Simulation summary

When a (110) slab of MnPd3Ga2 intermetallic in P4/mmm (8.9 Å film) is calculated with r²SCAN, the N(E) within ~0.2 eV of EF is 0.475 states/eV per atom, the spin polarization near the Fermi level is -2.42 % and the maximum local spin moment is 4.396 μ_B.
When a (100)-oriented film of Sr4Sb2N (about 10 Å thick (on the ordered crystal's own axes), with P for the outermost Sb) is calculated with AM05, the N(E) within ~0.2 eV of EF is 1.026 states/eV per atom.